Simulation summary

With AM05, we obtain for RbCd2BO3Br2 [R32] a formation energy of -1.6 eV/atom.
With DFT-LDA, we obtain for BeSiP2 [I-42d] a formation energy of -0.4 eV/atom.
Calculations on ErHBr2 [P63/mmc] with r²SCAN+D3(BJ) yield a formation energy of -1.7 eV/atom.
Calculations on GaAlNAs [Pmn21] with HSE06 hybrid DFT yield a formation energy of -0.4 eV/atom.
With DFT (PBEsol), we obtain for Ge5HfN8 [R-3m] (remark: doubtful: two programs disagree under PBEsol) a formation energy of -0.3 eV/atom.
Calculations on NaCaSeCl [R3m] with PET-OMat-S (machine-learned potential) yield a formation energy of -1.9 eV/atom.
Calculations on AgHg2BSe3S [Pmn21] with DFT-LDA (remark: doubtful: it includes the strain energy of another functional's geometry) yield a formation energy of -0.2 eV/atom.
With DFT-LDA, we obtain for TiIrPt [P63/mmc] a formation energy of -0.8 eV/atom.
Calculations on MgCd4ZnS6 [P3m1] with r2SCAN meta-GGA yield a formation energy of -1.0 eV/atom.
With DFT (PBEsol), we obtain for Sc4S2TeSeH4 [C2/m] a formation energy of -1.3 eV/atom.
Calculations on Cs2LiCdF6 [I4/mmm] with r2SCAN meta-GGA yield a formation energy of -2.5 eV/atom.
With r²SCAN+rVV10, we obtain for Ag2Au2Sn [Cm] (remark: doubtful: it includes the strain energy of another functional's geometry) a formation energy of -0.1 eV/atom.